Task: estimate the r2SCAN with a full core hole result for an O atom (neighbours Ga at 1.89 Å (which has 4 O), Ga at 1.90 Å (4 O), Ga at 2.02 Å (4 O); 1.98 Å from the defect) at an O vacancy (charge 0; the missing O was bonded to 3 Ga; nearest metals Ga at 1.5 Å, Ga at 1.7 Å, Ga at 1.9 Å, Ga at 3.6 Å and Ga at 3.6 Å) in amorphous In-Ga oxide (In:Ga = 1:5) (remark: such values missed their lab check; a learned potential made the glass).
Answer: shift of the onset of the O K-edge absorption (relative to the same atom without the defect) -0.12 eV and shift of the centroid of the O K-edge absorption (relative to the same atom without the defect) 0.23 eV

Q: What does r2SCAN with half a core hole give for the O atom (of those within 4 Å) whose 1s level changes most at an O vacancy (charge +2) in amorphous InGaZnO4 (remark: such values missed their lab check; a learned potential made the glass; some sites include a lasting rearrangement of the glass)?
A: The shift of the onset of the O K-edge absorption (relative to the same atom without the defect, mean over the 7 sites where it's bonded to 1 In and 2 Ga) is 0.07 eV, the shift of the onset of the O K-edge absorption (relative to the same atom without the defect, mean over the 8 sites where it's bonded to 1 In, 1 Ga and 1 Zn) is -0.16 eV and the shift of the onset of the O K-edge absorption (relative to the same atom without the defect, mean over the 11 sites where it's bonded to 1 In, 1 Ga and 2 Zn) is 0.03 eV.

Q: What does r2SCAN with a full core hole give for an O atom (neighbours Zn at 2.01 Å (which has 4 O), Zn at 2.02 Å (4 O), In at 2.17 Å (5 O), In at 2.36 Å (5 O); 2.58 Å from the defect) at an O vacancy (charge +2; the missing O was bonded to 2 In and 2 Zn; nearest metals In at 2.4 Å, In at 2.5 Å, Zn at 2.5 Å, Zn at 2.9 Å and Zn at 2.9 Å) in amorphous In-Zn oxide (In:Zn = 1:3) (remark: such values missed their lab check; a learned potential made the glass)?
A: The shift of the onset of the O K-edge absorption (relative to the same atom without the defect) is -0.27 eV and the shift of the centroid of the O K-edge absorption (relative to the same atom without the defect) is -0.24 eV.

Task: estimate the LAK with a full core hole on r2SCAN geometries result for an O atom (neighbours Zn at 1.99 Å (which has 4 O), In at 2.13 Å (5 O), In at 2.14 Å (5 O), In at 2.15 Å (5 O); 2.81 Å from the defect) at an O vacancy (charge +2; the missing O was bonded to 3 In and 1 Zn; nearest metals In at 2.0 Å, Zn at 2.2 Å, In at 2.4 Å, In at 2.5 Å and In at 3.5 Å) in amorphous In-Zn oxide (In:Zn = 1:1) (remark: such values missed their lab check; a learned potential made the glass).
Answer: shift of the onset of the O K-edge absorption (relative to the same atom without the defect) -0.19 eV and shift of the centroid of the O K-edge absorption (relative to the same atom without the defect) -0.03 eV

Q: What does r2SCAN with a full core hole give for an O atom (neighbours Zn at 1.87 Å (which has 4 O), Ga at 1.95 Å (5 O), Zn at 2.07 Å (4 O), In at 2.28 Å (5 O); 2.17 Å from the defect) at an O vacancy (charge +2; the missing O was bonded to 1 In, 1 Ga and 2 Zn; nearest metals Zn at 1.9 Å, Ga at 2.0 Å, In at 2.0 Å, Zn at 2.7 Å and Zn at 3.7 Å) in amorphous multicomponent oxide with In, Ga and Zn cations in a mole ratio of 2:1:1 (remark: such values missed their lab check; a learned potential made the glass; includes a lasting rearrangement of the glass)?
A: The shift of the onset of the O K-edge absorption (relative to the same atom without the defect) is -0.90 eV and the shift of the centroid of the O K-edge absorption (relative to the same atom without the defect) is -0.22 eV.

Task: estimate the LAK with a full core hole on r2SCAN geometries result for an O atom (of a hydroxyl; neighbours Ga at 1.89 Å (which has 5 O), In at 2.10 Å (6 O), Zn at 2.27 Å (5 O); H at 0.990 Å; 0.99 Å from the defect) at interstitial H (charge +1; as a hydroxyl; nearest metals Ga at 2.4 Å, Ga at 2.5 Å, Ga at 2.6 Å, In at 2.8 Å and Zn at 2.8 Å) in amorphous In-Ga-Zn oxide (In:Ga:Zn = 2:3:1) (remark: such values missed their lab check; a learned potential made the glass).
Answer: shift of the onset of the O K-edge absorption (relative to the same atom without the defect) 1.49 eV and shift of the centroid of the O K-edge absorption (relative to the same atom without the defect) 1.10 eV

Q: What does r2SCAN with half a core hole give for an O atom (neighbours Ga at 1.84 Å (which has 4 O), In at 2.03 Å (4 O), In at 2.23 Å (4 O); 3.54 Å from the defect) at an O vacancy (charge 0; the missing O was bonded to 1 In and 2 Ga; nearest metals In at 1.6 Å, Ga at 1.7 Å, Ga at 2.4 Å, Ga at 3.2 Å and Ga at 3.7 Å) in amorphous In-Ga oxide (In:Ga = 1:2) (remark: such values missed their lab check; a learned potential made the glass)?
A: The shift of the onset of the O K-edge absorption (relative to the same atom without the defect) is -0.52 eV and the shift of the centroid of the O K-edge absorption (relative to the same atom without the defect) is -0.08 eV.

Q: What does r2SCAN with a full core hole give for an O atom (of a hydroxyl; neighbours Ga at 1.91 Å (which has 5 O), Ga at 1.91 Å (6 O); H at 0.971 Å; 0.97 Å from the defect) at interstitial H (charge +1; as a hydroxyl; nearest metals Ga at 2.3 Å, Ga at 2.4 Å, Ga at 2.7 Å, Ga at 2.9 Å and Ga at 3.1 Å) in amorphous GaZnO_x (Ga/Zn = 5/1) (remark: such values missed their lab check; a learned potential made the glass)?
A: The shift of the onset of the O K-edge absorption (relative to the same atom without the defect) is 2.64 eV and the shift of the centroid of the O K-edge absorption (relative to the same atom without the defect) is 1.01 eV.

Q: What does r2SCAN with half a core hole give for an O atom (of a hydroxyl; neighbours Zn at 1.98 Å (which has 4 O), Zn at 2.05 Å (4 O), Zn at 2.08 Å (4 O); H at 0.997 Å; 1.0 Å from the defect) at interstitial H (charge +1; as a hydroxyl; nearest metals Zn at 2.4 Å, Zn at 2.4 Å, Zn at 2.5 Å, Ga at 2.6 Å and Zn at 2.6 Å) in amorphous multicomponent oxide with In, Ga and Zn cations in a mole ratio of 1:3:6 (remark: such values missed their lab check; a learned potential made the glass)?
A: The shift of the onset of the O K-edge absorption (relative to the same atom without the defect) is 1.89 eV and the shift of the centroid of the O K-edge absorption (relative to the same atom without the defect) is 1.82 eV.

Q: What does r2SCAN with a full core hole give for an O atom (of a hydroxyl; neighbours Zn at 2.05 Å (which has 5 O), In at 2.20 Å (6 O); H at 0.969 Å; 0.97 Å from the defect) at interstitial H (charge +1; as a hydroxyl; nearest metals Zn at 2.4 Å, In at 2.6 Å, In at 2.8 Å, In at 2.8 Å and In at 3.4 Å) in amorphous In-Zn oxide (In:Zn = 2:1) (remark: such values missed their lab check; a learned potential made the glass; includes a lasting rearrangement of the glass)?
A: The shift of the onset of the O K-edge absorption (relative to the same atom without the defect) is 1.35 eV and the shift of the centroid of the O K-edge absorption (relative to the same atom without the defect) is 0.98 eV.

Q: What does LAK with a full core hole on r2SCAN geometries give for an O atom (neighbours Ga at 1.86 Å (which has 4 O), Ga at 1.88 Å (4 O), Zn at 2.04 Å (4 O); 3.5 Å from the defect) at an O vacancy (charge 0; the missing O was bonded to 2 Ga and 1 Zn; nearest metals Ga at 1.2 Å, Ga at 1.7 Å, Zn at 2.7 Å, Ga at 3.1 Å and Zn at 3.3 Å) in amorphous GaZnO_x (Ga/Zn = 1/1) (remark: such values missed their lab check; a learned potential made the glass)?
A: The shift of the onset of the O K-edge absorption (relative to the same atom without the defect) is -0.64 eV and the shift of the centroid of the O K-edge absorption (relative to the same atom without the defect) is -0.04 eV.

Task: estimate the LAK with a full core hole on r2SCAN geometries result for an O atom (neighbours Ga at 1.90 Å (which has 4 O), Zn at 1.98 Å (4 O), In at 2.13 Å (5 O); 1.72 Å from the defect) at an O vacancy (charge +2; the missing O was bonded to 3 In and 1 Ga; nearest metals Ga at 2.2 Å, In at 2.3 Å, In at 2.4 Å, In at 2.5 Å and Zn at 3.2 Å) in amorphous In-Ga-Zn oxide (In:Ga:Zn = 3:1:2) (remark: such values missed their lab check; a learned potential made the glass).
Answer: shift of the onset of the O K-edge absorption (relative to the same atom without the defect) -0.05 eV and shift of the centroid of the O K-edge absorption (relative to the same atom without the defect) -0.90 eV

Task: estimate the LAK with a full core hole on r2SCAN geometries result for an O atom (of a hydroxyl; neighbours Zn at 2.14 Å (which has 5 O), In at 2.18 Å (5 O), In at 2.36 Å (6 O), In at 2.50 Å (6 O); H at 0.978 Å; 0.98 Å from the defect) at interstitial H (charge +1; as a hydroxyl; nearest metals In at 2.3 Å, In at 2.5 Å, In at 2.6 Å, Zn at 2.7 Å and In at 2.8 Å) in amorphous multicomponent oxide with In, Ga and Zn cations in a mole ratio of 3:2:1 (remark: such values missed their lab check; a learned potential made the glass).
Answer: shift of the onset of the O K-edge absorption (relative to the same atom without the defect) 2.10 eV and shift of the centroid of the O K-edge absorption (relative to the same atom without the defect) 0.95 eV

Q: What does LAK with a full core hole on r2SCAN geometries give for an O atom (of a hydroxyl; neighbours Zn at 1.98 Å (which has 4 O), Zn at 2.12 Å (5 O), In at 2.21 Å (6 O); H at 1.026 Å; 1.03 Å from the defect) at interstitial H (charge +1; as a hydroxyl; nearest metals Zn at 2.5 Å, Zn at 2.5 Å, In at 2.7 Å, In at 2.7 Å and In at 2.8 Å) in amorphous InZnO_x (In/Zn = 5/1) (remark: such values missed their lab check; a learned potential made the glass)?
A: The shift of the onset of the O K-edge absorption (relative to the same atom without the defect) is 2.23 eV and the shift of the centroid of the O K-edge absorption (relative to the same atom without the defect) is 1.45 eV.

Task: estimate the LAK with a full core hole on r2SCAN geometries result for an O atom (of a hydroxyl; neighbours In at 2.16 Å (which has 5 O), In at 2.36 Å (7 O), In at 2.47 Å (6 O); H at 0.979 Å; 0.98 Å from the defect) at interstitial H (charge +1; as a hydroxyl; nearest metals In at 2.7 Å, In at 2.7 Å, In at 2.8 Å, In at 2.9 Å and In at 3.0 Å) in amorphous InGaO_x (In/Ga = 3/1) (remark: such values missed their lab check; a learned potential made the glass; includes a lasting rearrangement of the glass).
Answer: shift of the onset of the O K-edge absorption (relative to the same atom without the defect) 1.88 eV and shift of the centroid of the O K-edge absorption (relative to the same atom without the defect) 1.11 eV

Task: estimate the r2SCAN with a full core hole result for an O atom (neighbours Zn at 2.02 Å (which has 4 O), Zn at 2.04 Å (4 O), In at 2.12 Å (5 O), Zn at 2.21 Å (5 O); 2.69 Å from the defect) at an O vacancy (charge +2; the missing O was bonded to 2 In and 1 Zn; nearest metals Zn at 2.1 Å, In at 2.2 Å, In at 2.3 Å, In at 3.3 Å and Zn at 3.5 Å) in amorphous multicomponent oxide with In, Ga and Zn cations in a mole ratio of 2:1:3 (remark: such values missed their lab check; a learned potential made the glass).
Answer: shift of the onset of the O K-edge absorption (relative to the same atom without the defect) -0.56 eV and shift of the centroid of the O K-edge absorption (relative to the same atom without the defect) 0.55 eV

Task: estimate the r2SCAN with a full core hole result for a hydroxyl's O at interstitial H (charge +1) in non-crystalline In2O3 (remark: such values missed their lab check; a learned potential made the glass; some sites aren't minima in HSE06; some sites include a lasting rearrangement of the glass).
Answer: shift of the onset of the O K-edge absorption (relative to the same atom without the defect, mean over 29 sites) 2.10 eV, shift of the onset of the O K-edge absorption (relative to the same atom without the defect, lowest of 29 sites) 1.42 eV, shift of the onset of the O K-edge absorption (relative to the same atom without the defect, highest of 29 sites) 2.60 eV, scatter (1σ) of the shift of the onset of the O K-edge absorption (over 29 sites) 0.29 eV, shift of the onset of the O K-edge absorption (relative to the same atom without the defect, mean over the 6 sites where it's bonded to 2 In) 1.94 eV and shift of the onset of the O K-edge absorption (relative to the same atom without the defect, mean over the 22 sites where it's bonded to 3 In) 2.14 eV

Task: estimate the r2SCAN with half a core hole result for an O atom (neighbours Zn at 1.90 Å (which has 4 O), Zn at 1.92 Å (4 O), Zn at 2.00 Å (3 O), Zn at 2.00 Å (4 O); 2.61 Å from the defect) at an O vacancy (charge 0; the missing O was bonded to 4 Zn; nearest metals Zn at 1.6 Å, Zn at 1.7 Å, Zn at 1.8 Å, Zn at 2.5 Å and In at 3.0 Å) in amorphous InZnO_x (In/Zn = 1/5) (remark: such values missed their lab check; a learned potential made the glass; it may ionize in a larger cell).
Answer: shift of the onset of the O K-edge absorption (relative to the same atom without the defect) 0.00 eV and shift of the centroid of the O K-edge absorption (relative to the same atom without the defect) -0.24 eV

Q: What does r2SCAN with half a core hole give for an O atom (neighbours Zn at 1.98 Å (which has 4 O), Zn at 2.02 Å (4 O), Zn at 2.10 Å (3 O), Zn at 2.16 Å (4 O), Zn at 2.30 Å (4 O); 2.86 Å from the defect) at an O vacancy (charge 0; the missing O was bonded to 4 Zn; nearest metals Zn at 1.5 Å, Zn at 1.5 Å, Zn at 1.9 Å, Zn at 2.4 Å and Zn at 3.4 Å) in amorphous GaZnO_x (Ga/Zn = 1/5) (remark: such values missed their lab check; a learned potential made the glass)?
A: The shift of the onset of the O K-edge absorption (relative to the same atom without the defect) is -0.78 eV and the shift of the centroid of the O K-edge absorption (relative to the same atom without the defect) is -0.15 eV.

Task: estimate the LAK with a full core hole on r2SCAN geometries result for an O atom (of a hydroxyl; neighbours In at 2.18 Å (which has 5 O), In at 2.20 Å (6 O), Zn at 2.38 Å (5 O); H at 0.998 Å; 1.0 Å from the defect) at interstitial H (charge +1; as a hydroxyl; nearest metals Zn at 2.4 Å, Ga at 2.4 Å, In at 2.4 Å, In at 2.5 Å and Zn at 2.6 Å) in amorphous multicomponent oxide with In, Ga and Zn cations in a mole ratio of 5:1:3 (remark: such values missed their lab check; a learned potential made the glass).
Answer: shift of the onset of the O K-edge absorption (relative to the same atom without the defect) 2.07 eV and shift of the centroid of the O K-edge absorption (relative to the same atom without the defect) 0.98 eV

Task: estimate the r2SCAN with half a core hole result for an O atom (neighbours Ga at 1.93 Å (which has 4 O), Ga at 1.94 Å (4 O), In at 2.33 Å (5 O), In at 2.41 Å (5 O); 2.8 Å from the defect) at an O vacancy (charge +2; the missing O was bonded to 3 Ga; nearest metals Ga at 1.7 Å, Ga at 2.3 Å, Ga at 2.3 Å, Ga at 3.4 Å and Ga at 3.6 Å) in amorphous multicomponent oxide with In, Ga and Zn cations in a mole ratio of 1:4:1 (remark: such values missed their lab check; a learned potential made the glass).
Answer: shift of the onset of the O K-edge absorption (relative to the same atom without the defect) -0.50 eV and shift of the centroid of the O K-edge absorption (relative to the same atom without the defect) -0.62 eV

Task: estimate the LAK with a full core hole on r2SCAN geometries result for an O atom (neighbours Zn at 2.00 Å (which has 3 O), Zn at 2.02 Å (4 O), In at 2.11 Å (4 O), In at 2.31 Å (6 O); 2.66 Å from the defect) at an O vacancy (charge 0; the missing O was bonded to 2 In and 2 Zn; nearest metals In at 1.8 Å, Zn at 1.8 Å, Zn at 2.5 Å, In at 2.7 Å and Zn at 3.1 Å) in amorphous InZnO_x (In/Zn = 1/2) (remark: such values missed their lab check; a learned potential made the glass).
Answer: shift of the onset of the O K-edge absorption (relative to the same atom without the defect) -0.45 eV and shift of the centroid of the O K-edge absorption (relative to the same atom without the defect) -0.20 eV